DFT results

| Formula | Symmetry | Case | Theory | Remark | Result |
|---|---|---|---|---|---|
| Ta₅W₄Pd | P4/mmm, no. 123 | - | r2SCAN | - | lattice constant a 3.244 Å; lattice constant c 15.96 Å; mass per unit volume 17.26 g/cc; average nearest-neighbor distance ⟨dNN⟩ 2.778 Å; shortest interatomic distance 2.740 Å |
| ThCd₂ | P6/mmm, no. 191 | indium at the cadmium position (InCd), 16.7% In | r2SCAN | - | lattice constant a 5.032 Å; lattice constant c 3.533 Å; mean dopant-site bond length (CN = 3) 2.928 Å; per-atom volume change ΔV/V0 1.579 % |
| BaAg2Bi2 | Cmme | Au substituting for Bi (5-fold site), 1 in 12 | PBEsol | doubtful: the k-mesh, or the interpolation on it, may be too coarse | lattice constant a 6.881 Å; b lattice parameter 6.907 Å |
| orthorhombic copper germanium selenide | - | chlorine at the selenium position (ClSe) (next to 3 Cu and 1 Ge), 1 in 15 | r2SCAN | - | lattice constant a 3.918 Å; b lattice parameter 11.86 Å; lattice constant c 5.606 Å; mean dopant-site bond length (CN = 4) 2.505 Å; per-atom volume change ΔV/V0 0.564 % |
| Rh₂CoAl₃ | P4/mmm, no. 123 | - | PBEsol | - | lattice constant a 2.933 Å; lattice constant c 8.741 Å; mass per unit volume 7.635 g/cc; average nearest-neighbor distance ⟨dNN⟩ 2.518 Å; shortest interatomic distance 2.477 Å |
| Hf2CoRh | P4/mmm | - | r2SCAN | - | lattice constant a 3.186 Å; lattice constant c 6.373 Å; mass per unit volume 13.32 g/cc; average nearest-neighbor distance ⟨dNN⟩ 2.741 Å; mean separation ⟨d⟩ between rhodium and its 14 closest neighbors 2.964 Å |
| Zr₂AuAl₂ | C2/m, no. 12 | gallium at the gold position (GaAu), 1 in 6 | r2SCAN | - | lattice constant a 10.28 Å; b lattice parameter 4.172 Å; lattice constant c 9.951 Å; mean dopant-site bond length (CN = 4) 2.578 Å; per-atom volume change ΔV/V0 -0.406 % |
| Ta2WSe2Te4 | P3m1 | - | r2SCAN+rVV10 | - | lattice constant a 3.541 Å; lattice constant c 21.32 Å |
| Sc₃Ir₂Zn | P4/mmm, no. 123 | - | r2SCAN | - | lattice constant a 3.204 Å; lattice constant c 10.03 Å; mass per unit volume 9.428 g/cc; average nearest-neighbor distance ⟨dNN⟩ 2.792 Å; shortest interatomic distance 2.769 Å |
| LaCO | C2/m, no. 12 | titanium at the lanthanum position (TiLa), 1 in 8 | PBEsol | - | lattice constant a 6.921 Å; b lattice parameter 3.877 Å; lattice constant c 6.987 Å; mean dopant-site bond length (CN = 4) 1.992 Å; per-atom volume change ΔV/V0 -7.076 % |
| Au₂CuSn₄ | C2/m, no. 12 | - | r2SCAN | - | lattice constant a 12.77 Å; b lattice parameter 4.189 Å; lattice constant c 7.064 Å; mass per unit volume 9.828 g/cc; average nearest-neighbor distance ⟨dNN⟩ 2.699 Å; β angle of the conventional unit cell 123.5 degrees |
| L12 NbRu3 | Pm-3m | Si substituting for Nb, 25% Si | r2SCAN | - | lattice constant a 3.847 Å; mean dopant-site bond length (CN = 12) 2.658 Å; per-atom volume change ΔV/V0 -1.947 % |
| InGa₅P₄As₂ | C222, no. 21 | selenium at the arsenic position (SeAs), 1 in 4 | r2SCAN | - | lattice constant a 5.640 Å; b lattice parameter 16.80 Å; lattice constant c 5.628 Å; mean dopant-site bond length (CN = 4) 2.553 Å; per-atom volume change ΔV/V0 1.331 % |
| C15 TiCr₂ | - | cobalt at the titanium position (CoTi), 1 in 8 | r2SCAN | - | lattice constant a 6.792 Å; mean dopant-site bond length (CN = 16) 2.834 Å; per-atom volume change ΔV/V0 -1.370 % |
| carborundum | P3m1, no. 156 | lithium at the silicon position (LiSi) (site 5 of 5), 1 in 35 | r2SCAN | - | lattice constant a 3.085 Å; lattice constant c 12.62 Å; mean dopant-site bond length (CN = 4) 2.089 Å; per-atom volume change ΔV/V0 0.687 % |
| Ni12AlAs3 | P4/mmm | Co substituting for Ni (site 3 of 5), 8.33% Co | PBEsol | - | lattice constant a 3.519 Å; lattice constant c 14.20 Å; mean dopant-site bond length (CN = 12) 2.499 Å; per-atom volume change ΔV/V0 -0.302 % |
| thoreaulite (Ta₂SnO₆) | - | scandium at the tantalum position (ScTa), 1 in 8 | r2SCAN | - | lattice constant a 17.15 Å; b lattice parameter 4.857 Å; lattice constant c 5.642 Å; mean dopant-site bond length (CN = 6) 2.147 Å; per-atom volume change ΔV/V0 0.334 % |
| VPdS₂ | P6̄m2, no. 187 | - | r2SCAN | - | lattice constant a 3.131 Å; lattice constant c 7.508 Å; mass per unit volume 5.772 g/cc; average nearest-neighbor distance ⟨dNN⟩ 2.300 Å; shortest interatomic distance 2.292 Å |
| L12 trinickel aluminide | - | iron at the aluminum position (FeAl), 25% Fe | r2SCAN | - | lattice constant a 3.523 Å; mean dopant-site bond length (CN = 12) 2.484 Å; per-atom volume change ΔV/V0 -0.258 % |
| ordered Sn₀.₂₅Si₀.₇₅O₂ | C2, no. 5 | - | r2SCAN | - | lattice constant a 7.162 Å; b lattice parameter 7.109 Å; lattice constant c 7.161 Å |
| ordered Sn₀.₅Ge₀.₅Se | - | bromine at the selenium position (BrSe) (next to 2 Ge and 1 Sn) in a sheet, 1 in 16 | PBEsol | - | lattice constant a 4.149 Å; b lattice parameter 8.222 Å; thickness d from the bottommost to the topmost atom 3.740 Å; relative change in area per atom 0.053 % |
| CaSb₇Te₆ | R3m, no. 160 | far pair | r2SCAN | - | lattice constant a 8.677 Å; lattice constant c 42.94 Å; d_min(Ca–Ca) 6.710 Å |
| wolframite nickel tungsten oxide | - | arsenic at the oxygen position (AsO) (next to 2 Ni and 1 W), 1 in 16 | HSE06 | not the ground state | lattice constant a 4.686 Å; b lattice parameter 5.794 Å; lattice constant c 5.033 Å; mean dopant-site bond length (CN = 3) 2.162 Å; per-atom volume change ΔV/V0 5.822 % |
| HfSnS₂Se₂ | P3m1, no. 156 | chlorine at the selenium position (ClSe) (site 2 of 4), 1 in 16 | r2SCAN+D3(BJ) | - | lattice constant a 3.723 Å; mean dopant-site bond length (CN = 3) 2.753 Å; per-atom volume change ΔV/V0 -0.053 % |